{"formula": "CrIn2Se2S2", "sg": "Imma", "xc": "HSE06", "average DOS within approximately ±0.4 eV of the Fermi level [states/eV per atom]": 0.207, "spin polarization ratio near the Fermi energy [%]": 14.57, "maximum local spin moment [Bohr magnetons]": 3.307}
{"formula": "Sn4SiGe5", "sg": "Cm", "xc": "revTPSS", "average DOS within approximately ±0.4 eV of the Fermi level [states/eV per atom]": 0.091}